Computed values

| formula | space group | functional | calculated band gap [eV] |
|---|---|---|---|
| Mg2PdAu3Zn10 | Cm | hybrid DFT (HSE06) | 0.0 |
| Cu3InS6 | Cmmm | hybrid DFT (HSE06) | 0.0 |